DFT results

Calculations on the tin lead oxide SnPbO₂ (#8) with LDA (remark: doubtful) yield a mean atomic volume of 17 Å³ per atom.

With PBEsol, we obtain for ZrBeSi (P63/mmc) (-2% biaxial strain in the (11-20) plane) a mean atomic volume of 14 Å³ per atom.

Calculations on AlZrCN (#123) (-1.5% biaxial strain in the (001) plane) with PBE yield a DOS within ~0.2 eV of EF of 0.245 states/eV per atom, a strain-induced change in total energy of 8.251 meV/atom and a mean in-plane stress σ∥ (positive = tensile) of -8.001 GPa.

With r2SCAN+D4, we obtain for cinnabar-type CdTe (remark: doubtful: it includes the strain energy of another functional's geometry) an E − E_rocksalt of -57.64 meV/atom.

Calculations on the yttrium indium gallium nitride Y₆InGaN₈ (#12) with LDA (remark: doubtful: it includes the strain energy of another functional's geometry) yield an enthalpy of formation of -1.6 eV/atom.

With PBEsol, we obtain for MoGeSi (I4mm) (+2% biaxial strain in the (001) plane) a strain-induced change in total energy of 14.85 meV/atom and a mean in-plane stress σ∥ (positive = tensile) of 8.281 GPa.

Calculations on Cd₂SnGeO₆ (#146) with mBJ yield an electron effective mass m* of 0.27 m0.

Calculations on the mercury zinc sulfide HgZnS₂ (#160) (-0.8% biaxial strain in the (11-20) plane) with PBEsol yield a strain-induced change in total energy of 0.980 meV/atom and a mean in-plane stress σ∥ (positive = tensile) of -0.869 GPa.

With PBE+D3(BJ), we obtain for the indium telluride InTe (#187) a lowest optical phonon frequency at Γ (imaginary shown as negative) of 19.92 cm⁻¹.

With PBE, we obtain for the ruthenium iron silicide RuFeSi₄ (#166) a mean atomic volume of 14 Å³ per atom.

Calculations on intermetallic Fe₂Pt (#155) with vdW-DF yield a net magnetization of 2.0 μ_B/atom.

With r2SCAN, we obtain for the titanium molybdenum aluminum carbide Ti₃Mo₃Al₂C₄ (#156) a DOS within ~0.4 eV of EF of 0.409 states/eV per atom.

With SCAN, we obtain for PbPd2O3 (Cmmm) (at 12 GPa) a DOS within ~0.2 eV of EF of 0.507 states/eV per atom.

Calculations on the tungsten molybdenum oxide WMoO₆ (#123) with PET-OMat-S (machine-learned potential) yield a bulk modulus K of 206 GPa.

With HSE06@PBE, we obtain for SnGe4SiN8 (C2/m) (+2.4% biaxial strain in the (010) plane, other dimensions held) a calculated band-gap energy of 1.7 eV.

With PBE, we obtain for the zirconium tungsten germanide ZrWGe₄ (#3) an enthalpy of formation of -0.2 eV/atom.